crystal; case; observed; method; calculated minimum direct band gap [eV]
CaO; uniaxial strain ∥ [110]: +1.6%; unstrained CaO (NaCl structure, Fm-3m): smallest direct gap 6.88 eV (2 K, at X); HSE06; 5.677